WC gives Co$_2$InSn (P2$_1$) (under 4 GPa pressure) a magnetic moment of 0.28 μB per atom.